NbFeGa in P-62m was studied in DFT-r2SCAN, where its elastic modulus c11 equals 251 GPa, its elastic modulus c12 equals 68.4 GPa, its elastic modulus c13 equals 112 GPa, its elastic modulus c33 equals 232 GPa and its elastic modulus c44 equals 89.8 GPa.